Calculated properties

Formula & Space group & Theory & Result \\
\hline
Li2Sr2UTe5 & C2/m & r2SCAN+rVV10 & field gradient Vzz (Li) 0.078 ×10²¹ V/m²; field gradient's asymmetry (Li) 0.80; quadrupole coupling size (Li) 0.076 MHz; highest NQR line (Li) 0.042 MHz; field gradient Vzz (Sr) 2.74 ×10²¹ V/m²; field gradient's asymmetry (Sr) 0.39 \\
CaAgIn3 & I4mm & r2SCAN meta-GGA & states at the Fermi level per eV per atom of its element (Ca 3d) 0.23; states at the Fermi level per eV per atom of its element (Ag 4d) 0.037; states at the Fermi level per eV per atom of its element (In 5s) 0.040; states at the Fermi level per eV per atom of its element (In 5p) 0.31 \\